First-principles data

IrCo3 (No. 71) by DFT (r2SCAN) → theoretical density 12.60 g/cm³, mean nearest-neighbour (NN) spacing 2.455 Å, a-axis lattice constant 2.854 Å, unit-cell edge length b 4.147 Å, length of lattice vector c 8.221 Å, average distance from the Co site to its first coordination shell 2.633 Å